First-principles data

CaNiSi2 [R-3m]
functional: r2SCAN+rVV10
formation energy: -0.6 eV/atom

In2AsPSe8 [P1]
functional: rVV10
calculated smallest direct gap: 0.578 eV